Relaxed structures from a DFT study of an adlayer of OH on Al-terminated NiAl(100)

They can include metastable forms and reference structures, such as a clean host or a free molecule. Learned potentials proposed many of the starting structures, and made any amorphous part.

A slab (Al48HNi36O), relaxed in rev-vdW-DF2 with the first 48 atoms held:
86
Lattice="10.3862 0 0 -3.9947 9.5872 0 0 0 25" pbc="T T F"
Al 1.997 0.4 6
Al 5.992 1.198 6
Al -0.399 1.997 6
Al 3.595 2.796 6
Al 7.59 3.595 6
Al 1.198 4.394 6
Al 5.193 5.193 6
Al -1.198 5.992 6
Al 2.796 6.791 6
Al 6.791 7.59 6
Al 0.399 8.389 6
Al 4.394 9.188 6
Ni 0 0 7.44
Ni 3.995 0.799 7.44
Ni 7.989 1.598 7.44
Ni 1.598 2.397 7.44
Ni 5.593 3.196 7.44
Ni -0.799 3.995 7.44
Ni 3.196 4.794 7.44
Ni 7.19 5.593 7.44
Ni 0.799 6.392 7.44
Ni 4.794 7.19 7.44
Ni -1.598 7.989 7.44
Ni 2.397 8.788 7.44
Al 1.997 0.4 8.881
Al 5.992 1.198 8.881
Al -0.399 1.997 8.881
Al 3.595 2.796 8.881
Al 7.59 3.595 8.881
Al 1.198 4.394 8.881
Al 5.193 5.193 8.881
Al -1.198 5.992 8.881
Al 2.796 6.791 8.881
Al 6.791 7.59 8.881
Al 0.399 8.389 8.881
Al 4.394 9.188 8.881
Ni 0 0 10.321
Ni 3.995 0.799 10.321
Ni 7.989 1.598 10.321
Ni 1.598 2.397 10.321
Ni 5.593 3.196 10.321
Ni -0.799 3.995 10.321
Ni 3.196 4.794 10.321
Ni 7.19 5.593 10.321
Ni 0.799 6.392 10.321
Ni 4.794 7.19 10.321
Ni -1.598 7.989 10.321
Ni 2.397 8.788 10.321
Al 1.989 0.441 11.778
Al 6.005 1.156 11.775
Al -0.379 2.02 11.791
Al 3.602 2.78 11.773
Al 7.634 3.6 11.775
Al 1.188 4.388 11.761
Al 5.211 5.193 11.773
Al -1.22 5.994 11.775
Al 2.798 6.803 11.761
Al 6.75 7.582 11.778
Al 0.39 8.408 11.775
Al 4.381 9.16 11.791
Ni 5.665 3.147 13.148
Ni 3.19 4.798 13.139
Ni 10.359 0.018 13.243
Ni 8.031 1.57 13.231
Ni 0.797 6.393 13.177
Ni -1.679 8.043 13.174
Ni 4 0.813 13.309
Ni 7.18 5.582 13.309
Ni 1.644 2.485 13.359
Ni -0.749 4.053 13.359
Ni 4.73 7.114 13.359
Ni 2.363 8.72 13.359
Al 1.976 0.423 14.613
Al 6.027 1.193 14.613
Al -0.385 2.01 14.638
Al 3.693 2.842 14.636
Al 7.608 3.566 14.613
Al 5.188 5.085 14.636
Al -1.207 6.086 14.609
Al 6.761 7.601 14.613
Al 0.31 8.361 14.609
Al 4.388 9.17 14.638
Al 1.241 4.477 14.67
Al 2.736 6.719 14.67
O 1.995 5.593 16.047
H 2.673 5.142 16.596

A slab (Al48H4Ni36O4), relaxed in rev-vdW-DF2 with the first 48 atoms held:
92
Lattice="10.3862 0 0 -3.9947 9.5872 0 0 0 25" pbc="T T F"
Al 1.997 0.4 6
Al 5.992 1.198 6
Al -0.399 1.997 6
Al 3.595 2.796 6
Al 7.59 3.595 6
Al 1.198 4.394 6
Al 5.193 5.193 6
Al -1.198 5.992 6
Al 2.796 6.791 6
Al 6.791 7.59 6
Al 0.399 8.389 6
Al 4.394 9.188 6
Ni 0 0 7.44
Ni 3.995 0.799 7.44
Ni 7.989 1.598 7.44
Ni 1.598 2.397 7.44
Ni 5.593 3.196 7.44
Ni -0.799 3.995 7.44
Ni 3.196 4.794 7.44
Ni 7.19 5.593 7.44
Ni 0.799 6.392 7.44
Ni 4.794 7.19 7.44
Ni -1.598 7.989 7.44
Ni 2.397 8.788 7.44
Al 1.997 0.4 8.881
Al 5.992 1.198 8.881
Al -0.399 1.997 8.881
Al 3.595 2.796 8.881
Al 7.59 3.595 8.881
Al 1.198 4.394 8.881
Al 5.193 5.193 8.881
Al -1.198 5.992 8.881
Al 2.796 6.791 8.881
Al 6.791 7.59 8.881
Al 0.399 8.389 8.881
Al 4.394 9.188 8.881
Ni 0 0 10.321
Ni 3.995 0.799 10.321
Ni 7.989 1.598 10.321
Ni 1.598 2.397 10.321
Ni 5.593 3.196 10.321
Ni -0.799 3.995 10.321
Ni 3.196 4.794 10.321
Ni 7.19 5.593 10.321
Ni 0.799 6.392 10.321
Ni 4.794 7.19 10.321
Ni -1.598 7.989 10.321
Ni 2.397 8.788 10.321
Al 1.989 0.352 11.771
Al 6.016 1.239 11.782
Al -0.405 1.958 11.753
Al 3.636 2.823 11.771
Al 7.56 3.575 11.751
Al 1.233 4.415 11.753
Al 5.156 5.174 11.777
Al -1.191 6.028 11.751
Al 2.774 6.756 11.779
Al 6.794 7.631 11.777
Al 0.371 8.351 11.782
Al 4.418 9.222 11.779
Ni 4.006 0.791 13.134
Ni 1.637 2.371 13.092
Ni -0.791 3.989 13.064
Ni 7.17 5.606 13.089
Ni 2.387 8.795 13.082
Ni 4.78 7.2 13.167
Ni 8.008 1.64 13.388
Ni 0.768 6.358 13.388
Ni 0.032 0.013 13.462
Ni 5.597 3.248 13.464
Ni 3.196 4.76 13.462
Ni -1.644 7.966 13.464
Al 2.075 0.456 14.637
Al 5.976 1.131 14.638
Al -0.341 2.082 14.575
Al 3.573 2.703 14.637
Al 7.647 3.683 14.577
Al 1.143 4.308 14.575
Al -1.257 5.906 14.577
Al 2.794 6.867 14.612
Al 0.456 8.429 14.638
Al 4.323 9.161 14.612
Al 5.209 5.298 14.662
Al 6.701 7.535 14.662
O 0.363 3.22 16.01
O -1.998 4.794 16.011
O 6.044 6.357 16.039
O 2.717 1.651 16.062
H 1.06 2.755 16.527
H -1.294 4.325 16.516
H 6.765 5.876 16.506
H 3.37 1.216 16.652

A slab (Al48H4Ni36O4), relaxed in rev-vdW-DF2 with the first 48 atoms held:
92
Lattice="10.3862 0 0 -3.9947 9.5872 0 0 0 25" pbc="T T F"
Al 1.997 0.4 6
Al 5.992 1.198 6
Al -0.399 1.997 6
Al 3.595 2.796 6
Al 7.59 3.595 6
Al 1.198 4.394 6
Al 5.193 5.193 6
Al -1.198 5.992 6
Al 2.796 6.791 6
Al 6.791 7.59 6
Al 0.399 8.389 6
Al 4.394 9.188 6
Ni 0 0 7.44
Ni 3.995 0.799 7.44
Ni 7.989 1.598 7.44
Ni 1.598 2.397 7.44
Ni 5.593 3.196 7.44
Ni -0.799 3.995 7.44
Ni 3.196 4.794 7.44
Ni 7.19 5.593 7.44
Ni 0.799 6.392 7.44
Ni 4.794 7.19 7.44
Ni -1.598 7.989 7.44
Ni 2.397 8.788 7.44
Al 1.997 0.4 8.881
Al 5.992 1.198 8.881
Al -0.399 1.997 8.881
Al 3.595 2.796 8.881
Al 7.59 3.595 8.881
Al 1.198 4.394 8.881
Al 5.193 5.193 8.881
Al -1.198 5.992 8.881
Al 2.796 6.791 8.881
Al 6.791 7.59 8.881
Al 0.399 8.389 8.881
Al 4.394 9.188 8.881
Ni 0 0 10.321
Ni 3.995 0.799 10.321
Ni 7.989 1.598 10.321
Ni 1.598 2.397 10.321
Ni 5.593 3.196 10.321
Ni -0.799 3.995 10.321
Ni 3.196 4.794 10.321
Ni 7.19 5.593 10.321
Ni 0.799 6.392 10.321
Ni 4.794 7.19 10.321
Ni -1.598 7.989 10.321
Ni 2.397 8.788 10.321
Al 1.978 0.36 11.776
Al 6.009 1.242 11.765
Al -0.413 1.969 11.778
Al 3.624 2.829 11.776
Al 7.556 3.563 11.765
Al 1.22 4.418 11.778
Al 5.174 5.154 11.776
Al -1.181 6.036 11.765
Al 2.783 6.762 11.778
Al 6.82 7.622 11.776
Al 0.366 8.356 11.765
Al 4.415 9.211 11.778
Ni 4.002 0.794 13.104
Ni 1.635 2.372 13.109
Ni -0.837 4.02 13.077
Ni 7.198 5.588 13.104
Ni 4.831 7.165 13.109
Ni 2.358 8.813 13.077
Ni 7.993 1.595 13.382
Ni 3.197 4.792 13.42
Ni 0.802 6.389 13.382
Ni -3.994 9.586 13.42
Ni 5.576 3.206 13.544
Ni -1.615 7.999 13.544
Al 5.967 1.113 14.62
Al -0.352 2.083 14.605
Al 7.659 3.651 14.62
Al 1.137 4.317 14.605
Al -1.223 5.907 14.62
Al 2.844 6.877 14.605
Al 0.468 8.444 14.62
Al 4.332 9.111 14.605
Al 2.02 0.498 14.656
Al 3.512 2.736 14.656
Al 5.216 5.292 14.656
Al 6.708 7.53 14.656
O 5.149 0.028 16.041
O 2.834 1.571 16.028
O 8.345 4.822 16.041
O 6.029 6.365 16.028
H 3.554 1.092 16.499
H 6.749 5.887 16.499
H -1.37 4.375 16.601
H 1.826 9.168 16.6

A slab (Al48H4Ni36O4), relaxed in rev-vdW-DF2 with the first 48 atoms held:
92
Lattice="10.3862 0 0 -3.9947 9.5872 0 0 0 25" pbc="T T F"
Al 1.997 0.4 6
Al 5.992 1.198 6
Al -0.399 1.997 6
Al 3.595 2.796 6
Al 7.59 3.595 6
Al 1.198 4.394 6
Al 5.193 5.193 6
Al -1.198 5.992 6
Al 2.796 6.791 6
Al 6.791 7.59 6
Al 0.399 8.389 6
Al 4.394 9.188 6
Ni 0 0 7.44
Ni 3.995 0.799 7.44
Ni 7.989 1.598 7.44
Ni 1.598 2.397 7.44
Ni 5.593 3.196 7.44
Ni -0.799 3.995 7.44
Ni 3.196 4.794 7.44
Ni 7.19 5.593 7.44
Ni 0.799 6.392 7.44
Ni 4.794 7.19 7.44
Ni -1.598 7.989 7.44
Ni 2.397 8.788 7.44
Al 1.997 0.4 8.881
Al 5.992 1.198 8.881
Al -0.399 1.997 8.881
Al 3.595 2.796 8.881
Al 7.59 3.595 8.881
Al 1.198 4.394 8.881
Al 5.193 5.193 8.881
Al -1.198 5.992 8.881
Al 2.796 6.791 8.881
Al 6.791 7.59 8.881
Al 0.399 8.389 8.881
Al 4.394 9.188 8.881
Ni 0 0 10.321
Ni 3.995 0.799 10.321
Ni 7.989 1.598 10.321
Ni 1.598 2.397 10.321
Ni 5.593 3.196 10.321
Ni -0.799 3.995 10.321
Ni 3.196 4.794 10.321
Ni 7.19 5.593 10.321
Ni 0.799 6.392 10.321
Ni 4.794 7.19 10.321
Ni -1.598 7.989 10.321
Ni 2.397 8.788 10.321
Al 1.972 0.358 11.758
Al 6.022 1.227 11.784
Al -0.423 1.964 11.762
Al 3.624 2.836 11.758
Al 7.566 3.561 11.768
Al 1.22 4.429 11.762
Al 5.171 5.172 11.783
Al -1.176 6.027 11.768
Al 2.77 6.752 11.778
Al 6.802 7.618 11.783
Al 0.385 8.351 11.784
Al 4.42 9.227 11.778
Ni 3.975 0.812 13.07
Ni 1.611 2.388 13.079
Ni -0.797 3.993 13.083
Ni 7.219 5.574 13.115
Ni 4.751 7.219 13.127
Ni 2.421 8.772 13.092
Ni 5.601 3.192 13.406
Ni -1.591 7.983 13.406
Ni 0.004 0.016 13.462
Ni 7.988 1.613 13.487
Ni 3.183 4.784 13.461
Ni 0.784 6.388 13.487
Al 2.067 0.46 14.602
Al 5.924 1.116 14.642
Al -0.342 2.081 14.595
Al 3.566 2.71 14.602
Al 7.618 3.688 14.641
Al 1.144 4.309 14.594
Al 5.244 5.274 14.604
Al -1.274 5.93 14.641
Al 6.736 7.512 14.604
Al 0.449 8.483 14.642
Al 2.845 6.861 14.666
Al 4.349 9.117 14.666
O 2.729 1.643 16.03
O 0.394 3.2 16.02
O -1.946 4.76 16.017
O 3.577 8.001 16.041
H 1.101 2.728 16.518
H -1.232 4.284 16.497
H 2.873 8.471 16.542
H 3.395 1.2 16.6

A slab (Al48H4Ni36O4), relaxed in rev-vdW-DF2 with the first 48 atoms held:
92
Lattice="10.3862 0 0 -3.9947 9.5872 0 0 0 25" pbc="T T F"
Al 1.997 0.4 6
Al 5.992 1.198 6
Al -0.399 1.997 6
Al 3.595 2.796 6
Al 7.59 3.595 6
Al 1.198 4.394 6
Al 5.193 5.193 6
Al -1.198 5.992 6
Al 2.796 6.791 6
Al 6.791 7.59 6
Al 0.399 8.389 6
Al 4.394 9.188 6
Ni 0 0 7.44
Ni 3.995 0.799 7.44
Ni 7.989 1.598 7.44
Ni 1.598 2.397 7.44
Ni 5.593 3.196 7.44
Ni -0.799 3.995 7.44
Ni 3.196 4.794 7.44
Ni 7.19 5.593 7.44
Ni 0.799 6.392 7.44
Ni 4.794 7.19 7.44
Ni -1.598 7.989 7.44
Ni 2.397 8.788 7.44
Al 1.997 0.4 8.881
Al 5.992 1.198 8.881
Al -0.399 1.997 8.881
Al 3.595 2.796 8.881
Al 7.59 3.595 8.881
Al 1.198 4.394 8.881
Al 5.193 5.193 8.881
Al -1.198 5.992 8.881
Al 2.796 6.791 8.881
Al 6.791 7.59 8.881
Al 0.399 8.389 8.881
Al 4.394 9.188 8.881
Ni 0 0 10.321
Ni 3.995 0.799 10.321
Ni 7.989 1.598 10.321
Ni 1.598 2.397 10.321
Ni 5.593 3.196 10.321
Ni -0.799 3.995 10.321
Ni 3.196 4.794 10.321
Ni 7.19 5.593 10.321
Ni 0.799 6.392 10.321
Ni 4.794 7.19 10.321
Ni -1.598 7.989 10.321
Ni 2.397 8.788 10.321
Al 1.976 0.363 11.763
Al 6.021 1.239 11.76
Al -0.423 1.962 11.767
Al 3.62 2.83 11.763
Al 7.567 3.572 11.785
Al 1.222 4.429 11.767
Al 5.163 5.156 11.778
Al -1.186 6.022 11.785
Al 2.783 6.756 11.787
Al 6.814 7.632 11.778
Al 0.373 8.346 11.76
Al 4.421 9.214 11.787
Ni 4.011 0.788 13.082
Ni 1.604 2.393 13.078
Ni -0.772 3.977 13.104
Ni 7.151 5.619 13.093
Ni 4.823 7.171 13.123
Ni 2.371 8.806 13.076
Ni 7.996 1.604 13.409
Ni 0.796 6.383 13.409
Ni 0.003 0.024 13.482
Ni 5.59 3.197 13.47
Ni 3.174 4.781 13.481
Ni -1.601 7.992 13.47
Al 2.056 0.48 14.594
Al 5.963 1.115 14.607
Al -0.37 2.092 14.635
Al 3.543 2.711 14.594
Al 7.646 3.682 14.627
Al 1.123 4.331 14.635
Al -1.257 5.907 14.627
Al 2.843 6.88 14.63
Al 0.466 8.447 14.607
Al 4.329 9.11 14.63
Al 5.228 5.272 14.666
Al 6.732 7.528 14.666
O 5.12 0.048 16.032
O 2.787 1.604 16.019
O 0.448 3.163 16.01
O 5.998 6.387 16.041
H 3.496 1.131 16.513
H 1.158 2.69 16.499
H 6.7 5.919 16.546
H 1.787 9.194 16.609

A slab (Al48H6Ni36O6), relaxed in rev-vdW-DF2 with the first 48 atoms held:
96
Lattice="10.3862 0 0 -3.9947 9.5872 0 0 0 25" pbc="T T F"
Al 1.997 0.4 6
Al 5.992 1.198 6
Al -0.399 1.997 6
Al 3.595 2.796 6
Al 7.59 3.595 6
Al 1.198 4.394 6
Al 5.193 5.193 6
Al -1.198 5.992 6
Al 2.796 6.791 6
Al 6.791 7.59 6
Al 0.399 8.389 6
Al 4.394 9.188 6
Ni 0 0 7.44
Ni 3.995 0.799 7.44
Ni 7.989 1.598 7.44
Ni 1.598 2.397 7.44
Ni 5.593 3.196 7.44
Ni -0.799 3.995 7.44
Ni 3.196 4.794 7.44
Ni 7.19 5.593 7.44
Ni 0.799 6.392 7.44
Ni 4.794 7.19 7.44
Ni -1.598 7.989 7.44
Ni 2.397 8.788 7.44
Al 1.997 0.4 8.881
Al 5.992 1.198 8.881
Al -0.399 1.997 8.881
Al 3.595 2.796 8.881
Al 7.59 3.595 8.881
Al 1.198 4.394 8.881
Al 5.193 5.193 8.881
Al -1.198 5.992 8.881
Al 2.796 6.791 8.881
Al 6.791 7.59 8.881
Al 0.399 8.389 8.881
Al 4.394 9.188 8.881
Ni 0 0 10.321
Ni 3.995 0.799 10.321
Ni 7.989 1.598 10.321
Ni 1.598 2.397 10.321
Ni 5.593 3.196 10.321
Ni -0.799 3.995 10.321
Ni 3.196 4.794 10.321
Ni 7.19 5.593 10.321
Ni 0.799 6.392 10.321
Ni 4.794 7.19 10.321
Ni -1.598 7.989 10.321
Ni 2.397 8.788 10.321
Al 1.972 0.361 11.762
Al 6.018 1.236 11.762
Al -0.424 1.959 11.762
Al 3.621 2.834 11.762
Al 7.565 3.557 11.762
Al 1.224 4.432 11.762
Al 5.168 5.155 11.762
Al -1.173 6.029 11.762
Al 2.771 6.753 11.762
Al 6.817 7.627 11.762
Al 0.375 8.351 11.762
Al 4.42 9.225 11.762
Ni 3.998 0.795 13.088
Ni 1.602 2.393 13.089
Ni -0.795 3.991 13.088
Ni 7.194 5.589 13.088
Ni 4.797 7.187 13.088
Ni 2.401 8.785 13.088
Ni 10.381 0.003 13.482
Ni 7.983 1.602 13.483
Ni 5.588 3.199 13.484
Ni 3.19 4.797 13.483
Ni 0.794 6.395 13.482
Ni -1.604 7.993 13.483
Al 2.049 0.487 14.603
Al 5.929 1.118 14.603
Al -0.349 2.085 14.603
Al 3.533 2.716 14.603
Al 7.641 3.683 14.604
Al 1.136 4.314 14.603
Al 5.244 5.281 14.603
Al -1.26 5.913 14.603
Al 2.848 6.879 14.603
Al 6.729 7.51 14.603
Al 0.45 8.476 14.603
Al 4.332 9.108 14.603
O 5.169 0.016 16.043
O 2.772 1.615 16.043
O 0.375 3.213 16.043
O 8.365 4.81 16.043
O 5.968 6.408 16.043
O 3.571 8.006 16.043
H 3.472 1.148 16.553
H 1.075 2.746 16.553
H -1.321 4.343 16.552
H 6.668 5.941 16.553
H 4.271 7.54 16.553
H 1.874 9.137 16.552

A slab (Al48H6Ni36O6), relaxed in rev-vdW-DF2 with the first 48 atoms held:
96
Lattice="10.3862 0 0 -3.9947 9.5872 0 0 0 25" pbc="T T F"
Al 1.997 0.4 6
Al 5.992 1.198 6
Al -0.399 1.997 6
Al 3.595 2.796 6
Al 7.59 3.595 6
Al 1.198 4.394 6
Al 5.193 5.193 6
Al -1.198 5.992 6
Al 2.796 6.791 6
Al 6.791 7.59 6
Al 0.399 8.389 6
Al 4.394 9.188 6
Ni 0 0 7.44
Ni 3.995 0.799 7.44
Ni 7.989 1.598 7.44
Ni 1.598 2.397 7.44
Ni 5.593 3.196 7.44
Ni -0.799 3.995 7.44
Ni 3.196 4.794 7.44
Ni 7.19 5.593 7.44
Ni 0.799 6.392 7.44
Ni 4.794 7.19 7.44
Ni -1.598 7.989 7.44
Ni 2.397 8.788 7.44
Al 1.997 0.4 8.881
Al 5.992 1.198 8.881
Al -0.399 1.997 8.881
Al 3.595 2.796 8.881
Al 7.59 3.595 8.881
Al 1.198 4.394 8.881
Al 5.193 5.193 8.881
Al -1.198 5.992 8.881
Al 2.796 6.791 8.881
Al 6.791 7.59 8.881
Al 0.399 8.389 8.881
Al 4.394 9.188 8.881
Ni 0 0 10.321
Ni 3.995 0.799 10.321
Ni 7.989 1.598 10.321
Ni 1.598 2.397 10.321
Ni 5.593 3.196 10.321
Ni -0.799 3.995 10.321
Ni 3.196 4.794 10.321
Ni 7.19 5.593 10.321
Ni 0.799 6.392 10.321
Ni 4.794 7.19 10.321
Ni -1.598 7.989 10.321
Ni 2.397 8.788 10.321
Al 1.998 0.36 11.754
Al 6.039 1.216 11.775
Al -0.413 1.98 11.753
Al 3.64 2.825 11.76
Al 7.561 3.582 11.761
Al 1.214 4.423 11.757
Al 5.164 5.159 11.769
Al -1.19 6.036 11.77
Al 2.757 6.739 11.764
Al 6.787 7.635 11.776
Al 0.376 8.347 11.771
Al 4.415 9.221 11.76
Ni 4.045 0.791 13.094
Ni 1.637 2.395 13.067
Ni -0.804 4.02 13.109
Ni 7.161 5.627 13.092
Ni 4.716 7.165 13.138
Ni 2.395 8.718 13.14
Ni 0.073 0.072 13.395
Ni 8.016 1.69 13.4
Ni 3.169 4.776 13.441
Ni 0.779 6.378 13.45
Ni 5.645 3.143 13.509
Ni -1.67 7.968 13.514
Al 4.401 9.202 14.5
Al 2.089 0.493 14.588
Al 5.995 1.047 14.637
Al -0.336 2.096 14.597
Al 3.573 2.722 14.6
Al 7.661 3.708 14.631
Al 1.133 4.304 14.604
Al 5.228 5.231 14.596
Al -1.252 5.923 14.643
Al 6.636 7.538 14.63
Al 0.414 8.45 14.606
Al 2.81 6.822 14.704
O 2.803 1.611 16.03
O 0.456 3.148 15.995
O 8.327 4.851 16.022
O 5.922 6.344 16.041
O 1.17 9.527 16.05
H 3.493 1.138 16.547
H 1.171 2.671 16.472
H 7.602 5.318 16.497
H 5.161 6.741 16.532
O 3.044 7.15 16.472
H 1.828 8.984 16.549
H 2.616 6.532 17.089

A slab (Al48H6Ni36O6), relaxed in rev-vdW-DF2 with the first 48 atoms held:
96
Lattice="10.3862 0 0 -3.9947 9.5872 0 0 0 25" pbc="T T F"
Al 1.997 0.4 6
Al 5.992 1.198 6
Al -0.399 1.997 6
Al 3.595 2.796 6
Al 7.59 3.595 6
Al 1.198 4.394 6
Al 5.193 5.193 6
Al -1.198 5.992 6
Al 2.796 6.791 6
Al 6.791 7.59 6
Al 0.399 8.389 6
Al 4.394 9.188 6
Ni 0 0 7.44
Ni 3.995 0.799 7.44
Ni 7.989 1.598 7.44
Ni 1.598 2.397 7.44
Ni 5.593 3.196 7.44
Ni -0.799 3.995 7.44
Ni 3.196 4.794 7.44
Ni 7.19 5.593 7.44
Ni 0.799 6.392 7.44
Ni 4.794 7.19 7.44
Ni -1.598 7.989 7.44
Ni 2.397 8.788 7.44
Al 1.997 0.4 8.881
Al 5.992 1.198 8.881
Al -0.399 1.997 8.881
Al 3.595 2.796 8.881
Al 7.59 3.595 8.881
Al 1.198 4.394 8.881
Al 5.193 5.193 8.881
Al -1.198 5.992 8.881
Al 2.796 6.791 8.881
Al 6.791 7.59 8.881
Al 0.399 8.389 8.881
Al 4.394 9.188 8.881
Ni 0 0 10.321
Ni 3.995 0.799 10.321
Ni 7.989 1.598 10.321
Ni 1.598 2.397 10.321
Ni 5.593 3.196 10.321
Ni -0.799 3.995 10.321
Ni 3.196 4.794 10.321
Ni 7.19 5.593 10.321
Ni 0.799 6.392 10.321
Ni 4.794 7.19 10.321
Ni -1.598 7.989 10.321
Ni 2.397 8.788 10.321
Al 1.991 0.352 11.746
Al -0.43 1.965 11.739
Al 3.645 2.812 11.749
Al 1.202 4.427 11.728
Al 6.021 1.231 11.775
Al 7.533 3.579 11.774
Al 5.177 5.163 11.791
Al -1.186 6.032 11.763
Al 2.783 6.778 11.773
Al 6.803 7.623 11.773
Al 0.396 8.343 11.777
Al 4.414 9.214 11.786
Ni 1.607 2.377 13.042
Ni 4.012 0.778 13.091
Ni -0.818 3.987 13.058
Ni 7.184 5.615 13.117
Ni 3.167 4.763 13.249
Ni 4.805 7.162 13.16
Ni 2.398 8.807 13.166
Ni 0.041 0.039 13.389
Ni 7.975 1.643 13.398
Ni 0.836 6.384 13.464
Ni -1.607 7.975 13.477
Ni 5.556 3.362 13.65
Al 1.146 4.285 14.527
Al 2.058 0.482 14.58
Al 5.936 1.178 14.624
Al -0.358 2.078 14.56
Al 3.499 2.727 14.572
Al 7.653 3.701 14.622
Al -1.211 5.912 14.579
Al 2.85 6.824 14.643
Al 6.728 7.573 14.637
Al 0.459 8.467 14.637
Al 4.377 9.174 14.611
Al 5.113 5.374 14.88
O 2.727 1.629 16.014
O 0.378 3.198 15.99
O -1.935 4.815 16.032
O 5.099 0.098 16.059
O 3.676 5.945 16.102
O 6.246 6.47 16.091
H 3.44 1.177 16.522
H 1.079 2.732 16.5
H -1.221 4.338 16.514
H 7.007 5.968 16.464
H 1.77 9.286 16.658
H 4.08 6.527 16.777

A slab (Al48H6Ni36O6), relaxed in rev-vdW-DF2 with the first 48 atoms held:
96
Lattice="10.3862 0 0 -3.9947 9.5872 0 0 0 25" pbc="T T F"
Al 1.997 0.4 6
Al 5.992 1.198 6
Al -0.399 1.997 6
Al 3.595 2.796 6
Al 7.59 3.595 6
Al 1.198 4.394 6
Al 5.193 5.193 6
Al -1.198 5.992 6
Al 2.796 6.791 6
Al 6.791 7.59 6
Al 0.399 8.389 6
Al 4.394 9.188 6
Ni 0 0 7.44
Ni 3.995 0.799 7.44
Ni 7.989 1.598 7.44
Ni 1.598 2.397 7.44
Ni 5.593 3.196 7.44
Ni -0.799 3.995 7.44
Ni 3.196 4.794 7.44
Ni 7.19 5.593 7.44
Ni 0.799 6.392 7.44
Ni 4.794 7.19 7.44
Ni -1.598 7.989 7.44
Ni 2.397 8.788 7.44
Al 1.997 0.4 8.881
Al 5.992 1.198 8.881
Al -0.399 1.997 8.881
Al 3.595 2.796 8.881
Al 7.59 3.595 8.881
Al 1.198 4.394 8.881
Al 5.193 5.193 8.881
Al -1.198 5.992 8.881
Al 2.796 6.791 8.881
Al 6.791 7.59 8.881
Al 0.399 8.389 8.881
Al 4.394 9.188 8.881
Ni 0 0 10.321
Ni 3.995 0.799 10.321
Ni 7.989 1.598 10.321
Ni 1.598 2.397 10.321
Ni 5.593 3.196 10.321
Ni -0.799 3.995 10.321
Ni 3.196 4.794 10.321
Ni 7.19 5.593 10.321
Ni 0.799 6.392 10.321
Ni 4.794 7.19 10.321
Ni -1.598 7.989 10.321
Ni 2.397 8.788 10.321
Al 6.032 1.218 11.747
Al 3.63 2.824 11.735
Al 7.582 3.562 11.739
Al 1.205 4.432 11.733
Al 5.168 5.163 11.744
Al 1.983 0.364 11.784
Al -0.394 1.955 11.763
Al -1.21 6.037 11.764
Al 2.765 6.777 11.766
Al 6.8 7.622 11.798
Al 0.359 8.372 11.774
Al 4.429 9.191 11.794
Ni 4.027 0.856 13.117
Ni 1.675 2.433 13.101
Ni -0.797 3.997 13.064
Ni 7.137 5.559 13.108
Ni 2.365 8.804 13.093
Ni 4.787 7.089 13.163
Ni 5.591 3.209 13.315
Ni 3.194 4.774 13.268
Ni 8.051 1.579 13.41
Ni 0.716 6.42 13.396
Ni -1.638 7.999 13.547
Ni -3.963 9.584 13.486
Al 1.157 4.364 14.55
Al 2.079 0.526 14.61
Al 5.991 1.15 14.593
Al -0.312 2.101 14.569
Al 7.625 3.633 14.563
Al -1.292 5.887 14.589
Al 2.787 6.829 14.599
Al 0.462 8.494 14.622
Al 4.33 9.079 14.609
Al 3.615 2.822 14.749
Al 6.686 7.493 14.662
Al 5.159 5.192 14.8
O 5.154 0.083 16.037
O 0.379 3.242 16.003
O 8.375 4.749 16.009
O 2.741 1.613 16.055
O 4.428 3.961 16.098
O 6.064 6.364 16.056
H 1.068 2.769 16.523
H -1.296 4.279 16.497
H 6.781 5.888 16.531
H 3.431 1.155 16.585
H 1.831 9.22 16.594
H 3.854 4.368 16.777
